First-principles data

Q: What does HSE06 give for an As dangling bond (backed by one As, one Ga and one In) with added Cl near the interface of Al2O3 on As-terminated In0.5Ga0.5As(001) (depth 0.9 Å in the In0.5Ga0.5As, upper As-terminated (001) face against Al2O3, interface 1) (remark: one site in one model; the site was built around H, so may be tight; a lower structure may be missing; the passivant doesn't stay bonded at the defect; the defect moves or rebonds away from this site; not checked against measurements)?
A: The final-minus-initial energy of the passivation reaction, exchanging atoms with molecular Cl2, at E_F = E_v + E_g/2 of In0.5Ga0.5As is -1.65 eV and the passivation reaction energy (negative if exothermic) from HCl, releasing 1/2 H2 (Fermi level at mid-gap of In0.5Ga0.5As) is -0.67 eV.

Q: What does HISS give for missing O atom with Cl added, near the boundary of amorphous SiO2 on amorphous InGaZnO4 (6.4 Å from interface 1 on the amorphous InGaZnO4 side) (remark: one site in one model; a nearby site is lower; a lower state of another sort isn't counted; a lower structure may be missing; not checked against measurements)?
A: The passivation energy with respect to molecular Cl2 for E_F at midgap of amorphous InGaZnO4 (exothermic < 0) is -0.76 eV and the E_reaction (passivation by HCl, −1/2 H2) at E_F = E_midgap of a-InGaZnO4, negative for exothermic is 0.26 eV.

Task: estimate the HSE06 result for a normal near-interface Si-Si bond with Cl introduced at the site in model 2 of the SiO2/Si(001) stack (distance from interface 1 into the Si: 1.9 Å) (remark: one site in one model; the passivant doesn't stay bonded at the defect; not checked against measurements).
Answer: energy change on passivation, with atoms exchanged with Cl2 molecules and the Fermi level at the centre of the silicon band gap (negative if energy is released) -0.20 eV and HCl passivation energy E_pass with 1/2 H2 evolved (E_F = E_v + E_g/2 of Si, exothermic if negative) 0.78 eV

Q: What does HSE06 give for missing O atom with Cl added, near the boundary of amorphous Al2O3 on amorphous InGaZnO4 (2.0 Å from interface 1 on the amorphous Al2O3 side) (remark: one site in one model; a lower structure may be missing; not checked against measurements)?
A: The passivation energy with respect to molecular Cl2 for E_F at midgap of amorphous InGaZnO4 (exothermic < 0) is -0.58 eV and the E_reaction (passivation by HCl, −1/2 H2) at E_F = E_midgap of a-InGaZnO4, negative for exothermic is 0.40 eV.

Q: What does HISS give for an undercoordinated C site (three Si neighbors, one dangling bond) to which Cl has been added near the boundary between SiO2 and the polar planes of 4H-SiC (distance from interface 2 1.0 Å, within 4H-SiC, (000-1) C-face in contact with SiO2) (remark: one site in one model; the site was built around H, so may be tight; a lower structure may be missing; not checked against measurements)?
A: The reaction energy of defect passivation against molecular Cl2, with the Fermi level half the band gap above the 4H-SiC valence band edge (positive if endothermic, negative if exothermic) is -0.48 eV and the passivation reaction energy (negative if exothermic) from HCl, releasing 1/2 H2 (Fermi level at mid-gap of 4H-SiC) is 0.54 eV.